Within DFT (PBEsol), Mg2Si [P4/nmm] is found to have a ρλ along the c-axis of 33.89 10⁻¹⁶ Ω m².
Within r2SCAN meta-GGA, Pt5PdGe2Si [Amm2] is found to have a volume of 15.1 A^3/atom.